formula, space group, functional, E_surf [J/m2]
monoclinic MgInF₅(112̄) slab, C2/c, r2SCAN, 0.5